Simulation summary

1. InGaZnO$_{4}$ in the amorphous phase, Zn atom (neighbours O at 2.02, 2.07, 2.10, 2.10, 2.22 and 2.36 Å; nearest metal Ga at 2.86 Å), undefected host, quenched structure no. 5: LAK ΔSCF on r2SCAN geometries (remark: not checked against measurements; a learned potential made the glass) Zn 2p BE shift vs. mean Zn BE of the defect-free film -0.10 eV